EAM (force field) run on FePd2Cu [P4/mmm, No. 123], +1.5% [001] uniaxial strain, lateral dimensions fixed finished: lowest Γ-point phonon frequency excluding acoustic modes (imaginary reported as negative) = 96.08 1/cm
r²SCAN+D3(BJ) run on Zr2SSeTe2 [P3m1, No. 156], +1.6% [11-20] uniaxial strain, lateral dimensions fixed finished: lowest Γ-point phonon frequency excluding acoustic modes (imaginary reported as negative) = 19.89 1/cm
PBEsol run on tetragonal BaO2 [I4/mmm], -0.75% uniaxial strain along [110] finished: lowest Γ-point phonon frequency excluding acoustic modes (imaginary reported as negative) = 158.6 1/cm
PBEsol run on SrMg4S5 [C2/m] finished: lowest Γ-point phonon frequency excluding acoustic modes (imaginary reported as negative) = 99.07 1/cm, average high-frequency dielectric constant = 5.554, mean long-wavelength refractive index = 2.357
r2SCAN run on CrAs2 [P-6m2, No. 187] finished: lowest Γ-point phonon frequency excluding acoustic modes (imaginary reported as negative) = 171.0 1/cm
PET-OMAD-S (machine-learned potential) run on Sc2Te3 [R-3] finished: lowest Γ-point phonon frequency excluding acoustic modes (imaginary reported as negative) = 72.33 1/cm, average lattice thermal conductivity at 300 K = 2.737 W/(m·K), κ_lat ⊥ c at 300 K = 2.950 W/(m·K), lattice thermal conductivity parallel to c (300 K) = 2.309 W/(m·K), direction-averaged lattice contribution to the thermal conductivity at 300 K with every element isotopically pure = 2.769 W/(m·K)
HSE06 run on TaPt2 [Cmcm], +1.5% uniaxial strain along [100] finished: lowest Γ-point phonon frequency excluding acoustic modes (imaginary reported as negative) = 45.67 1/cm
r2SCAN run on Zn3PdAg [C2/c, No. 15] finished: lowest Γ-point phonon frequency excluding acoustic modes (imaginary reported as negative) = 44.76 1/cm
HSE06 run on NbTaV [Imma] finished: lowest Γ-point phonon frequency excluding acoustic modes (imaginary reported as negative) = 103.0 1/cm
r²SCAN+D4 run on BaHBrCl [Pm, No. 6], ε_biax = +1% in the (001) plane finished: lowest Γ-point phonon frequency excluding acoustic modes (imaginary reported as negative) = 46.86 1/cm, average high-frequency dielectric constant = 2.992, mean long-wavelength refractive index = 1.730
r2SCAN run on CuMoO4-III, ε_biax = -1.5% in the (010) plane (remark: not the ground state) finished: lowest Γ-point phonon frequency excluding acoustic modes (imaginary reported as negative) = 111.2 1/cm
r2SCAN run on PdCuSbO [P4/nmm, No. 129] finished: lowest Γ-point phonon frequency excluding acoustic modes (imaginary reported as negative) = 20.83 1/cm